DFT results

| compound | symmetry | theory | result |
|---|---|---|---|
| SrY2Al9 | No. 166 | r2SCAN | electronic DOS at the Fermi energy 0.36 per eV per atom |
| BiHfTe | No. 166 | r²SCAN+rVV10 | electronic DOS at the Fermi energy 0.44 per eV per atom |
| BaIn2Sb4 | No. 62 | r²SCAN+rVV10 | V/N 32.6 Å3/atom |
| LiAgHgBr4 | Imma | r²SCAN+rVV10 | energy above the convex hull 29 meV atom⁻¹; cohesive energy (E_coh) 2.46 eV atom⁻¹; ρ 5.55 g/cm^3; energy of formation including the spin-orbit interaction -0.820 eV atom⁻¹ |